Simulation summary

Compound  Symmetry  Case  Method  Remark  Surface formation energy [J m⁻²]
Au3Li  Pm-3m  (111) surface, 11.5 Å film  PW91  doubtful: it includes the strain energy of another functional's geometry  0.65
C54 TiSi2  Fddd  (001) facet, 8.6 Å film  DFT-LDA  doubtful: it includes the strain energy of another functional's geometry  2.29
Ga2AlAs3  P3m1  (11-20) surface, 8.1 Å film  GGA-PBE  -  0.60
1H-CaAlSi  -  (11-20) facet, 4.2 Å film  GGA-PBEsol  doubtful: it includes the strain energy of another functional's geometry  1.13
NiIn4  Ccce  (110) surface, 11.1 Å film  GGA-PBE  -  0.57
hexagonal AlCu  P-6m2  (11-20) facet, 5.5 Å film  r²SCAN  -  1.28
Cd2PCl  P3m1  (11-20) surface, 4.3 Å film  GGA-PBE  doubtful: it includes the strain energy of another functional's geometry  0.15
rhombohedral InAlO3  R3c  (11-20) facet, 10.4 Å film  MACE-MPA-0 (machine-learned potential)  -  1.24
orthorhombic MoReS2Te2  Imm2  (110) facet, 15.0 Å film  r2SCAN+rVV10  doubtful: it includes the strain energy of another functional's geometry  0.65
orthorhombic Ca2PbO4  Pbam  (010) facet, 5.0 Å film  PET-OMAD-S (machine-learned potential)  -  1.12
TaN  P-62m  (10-10) surface, 12.0 Å film  GGA-PBE  doubtful: it includes the strain energy of another functional's geometry  2.72
rhombohedral RuIr  R-3m  (11-20) facet, 5.4 Å film  GGA-PBEsol  -  3.37
Ti2C  Fd-3m  (001) surface, 4.3 Å film  GGA-PBE  -  1.86
orthorhombic ordered Hf0.5Ti0.5Si2  Amm2  (010) facet, 5.4 Å film  GGA-PBE  doubtful: it includes the strain energy of another functional's geometry  2.06
orthorhombic Mg2SnO4  Pbam  (010) facet, 9.8 Å film  GGA-PBEsol  -  1.07
orthorhombic CoCuAl2  Pmn2_1  (100) facet, 4.1 Å film  GGA-PBEsol  -  1.61